- TiNb₅Co₁₆Al₂ (space group Fmmm, orthorhombic): DFT-PBEsol mean nearest-neighbour (NN) distance of niobium for a coordination number of 12 2.568 Å